Calculated properties

Within r2SCAN, Sr3MnN3 (space group P6_3/m) (-0.5% biaxial strain in the (0001) plane) is found to have a calculated energy gap of 0.00 eV.